Calculated properties

Compound & Space group & Method & Lightness in the CIE L*a*b* color space & CIELAB a* & CIELAB b* & Metric chroma C*_ab \\
\hline
orthorhombic Ir₃Fe₅ & Cmmm, #65 & DFT (r2SCAN) & 77 & 1 & 0.00 & 1 \\